Ta2NiAl3 [R-3m], Cu_Ni, 1 out of 4
functional: AM05
DOS within ~0.4 eV of E_F: 0.500 states/eV per atom

FeIr3Ag2Rh10 [Pmm2], far pair
functional: PBEsol
DOS within ~0.4 eV of E_F: 1.274 states/eV per atom
degree of spin polarisation around E_F: -0.97 %
largest atomic spin magnetic moment: 3.070 μ_B
E_int of the pair (< 0 for attraction): 0.314 eV

Mn14FeCo [P4/mmm], neutral Mn vacancy (site 2 of 5), 32-atom cell
functional: r2SCAN
remark: doubtful: two programs disagree under PBEsol
DOS within ~0.4 eV of E_F: 0.780 states/eV per atom
degree of spin polarisation around E_F: -39.92 %
net spin magnetic moment per cell: 107.7 μ_B
largest atomic spin magnetic moment: 3.795 μ_B

ZrNbSb [Pnma]
functional: LDA
DOS within ~0.4 eV of E_F: 0.518 states/eV per atom

TaNbW2Se8 [P3m1]
functional: GFN1-xTB (tight binding)
DOS within ~0.4 eV of E_F: 0.543 states/eV per atom

Zr2PdNiGe4 [Pm], In substituting for Ge (next to 3 Ge, 2 Ni, 2 Pd and 2 Zr), 1 in 16
functional: LDA
DOS within ~0.4 eV of E_F: 0.381 states/eV per atom

Ta4WSe10, Bi substituting for Ta (site 4 of 4) in a sheet, 1 in 8
functional: PBEsol
DOS within ~0.4 eV of E_F: 0.471 states/eV per atom

BaMg6Ag4 [P-6m2]
functional: vdW-DF3-opt1
DOS within ~0.4 eV of E_F: 0.541 states/eV per atom